Sr₆AsP₂At₃ [C2/m, #12] (under uniaxial strain of +1% in the [100] direction) was studied in r2SCAN, where its calculated lowest direct band-gap energy E_dir equals 2.016 eV.
Within SOGGA, FePt2Zn [P4/mmm] is found to have a heat of formation of -0.4 eV atom⁻¹.